DFT results

With r²SCAN, we obtain for Ge4Ni15Pd [P4/mmm] a N_3d(EF) of Ni in states/(eV·Ni atom) of 0.87, a N_4d(EF) of Pd in states/(eV·Pd atom) of 0.70, a N_4s(EF) of Ge in states/(eV·Ge atom) of 0.033 and a N_4p(EF) of Ge in states/(eV·Ge atom) of 0.13.
Calculations on Au3CaLa [Cmcm] with r²SCAN yield a N_3d(EF) of Ca in states/(eV·Ca atom) of 0.49, a N_5d(EF) of La in states/(eV·La atom) of 1.27, a N_4f(EF) of La in states/(eV·La atom) of 0.15 and a N_5d(EF) of Au in states/(eV·Au atom) of 0.054.
Calculations on InMn2Sc6 [Immm] with r²SCAN yield a N_3d(EF) of Sc in states/(eV·Sc atom) of 0.85, a N_3d(EF) of Mn in states/(eV·Mn atom) of 0.55, a N_5s(EF) of In in states/(eV·In atom) of 0.011 and a N_5p(EF) of In in states/(eV·In atom) of 0.27.
With r²SCAN, we obtain for V2Zn [Fmmm] a N_3d(EF) of V in states/(eV·V atom) of 0.84 and a N_3d(EF) of Zn in states/(eV·Zn atom) of 0.019.
With r²SCAN, we obtain for NiSc4Si8 [Pmm2] a N_3d(EF) of Sc in states/(eV·Sc atom) of 0.40, a N_3d(EF) of Ni in states/(eV·Ni atom) of 0.23 and a N_3p(EF) of Si in states/(eV·Si atom) of 0.17.
With r²SCAN, we obtain for CrMo2Rh9 [P4/mmm] a N_4d(EF) of Mo in states/(eV·Mo atom) of 0.59, a N_3d(EF) of Cr in states/(eV·Cr atom) of 1.25 and a N_4d(EF) of Rh in states/(eV·Rh atom) of 0.64.
Calculations on Ag10GaIn6 [P-31m] with r²SCAN yield a N_4d(EF) of Ag in states/(eV·Ag atom) of 0.043, a N_5s(EF) of In in states/(eV·In atom) of 0.14, a N_5p(EF) of In in states/(eV·In atom) of 0.33, a N_4s(EF) of Ga in states/(eV·Ga atom) of 0.23 and a N_4p(EF) of Ga in states/(eV·Ga atom) of 0.30.
With r²SCAN, we obtain for AuMg2Sc [Cmcm] a N_3d(EF) of Sc in states/(eV·Sc atom) of 1.41 and a N_5d(EF) of Au in states/(eV·Au atom) of 0.049.
With r²SCAN, we obtain for LaFe2Si2 [I4/mmm] a N_5d(EF) of La in states/(eV·La atom) of 0.50, a N_4f(EF) of La in states/(eV·La atom) of 0.061, a N_3d(EF) of Fe in states/(eV·Fe atom) of 0.79 and a N_3p(EF) of Si in states/(eV·Si atom) of 0.15.
With r²SCAN, we obtain for Al2Ga3V4 [C2/m] a N_3d(EF) of V in states/(eV·V atom) of 0.47, a N_4s(EF) of Ga in states/(eV·Ga atom) of 0.024, a N_4p(EF) of Ga in states/(eV·Ga atom) of 0.11 and a N_3p(EF) of Al in states/(eV·Al atom) of 0.071.
With r²SCAN, we obtain for C2GaTa4 [Cmcm] a N_5d(EF) of Ta in states/(eV·Ta atom) of 0.54, a N_4s(EF) of Ga in states/(eV·Ga atom) of 0.007, a N_4p(EF) of Ga in states/(eV·Ga atom) of 0.13 and a N_2p(EF) of C in states/(eV·C atom) of 0.086.
Calculations on Sc4CoCu2Al [R-3m] with r²SCAN yield a N_3d(EF) of Sc in states/(eV·Sc atom) of 0.74, a N_3d(EF) of Co in states/(eV·Co atom) of 0.34, a N_3d(EF) of Cu in states/(eV·Cu atom) of 0.14 and a N_3p(EF) of Al in states/(eV·Al atom) of 0.33.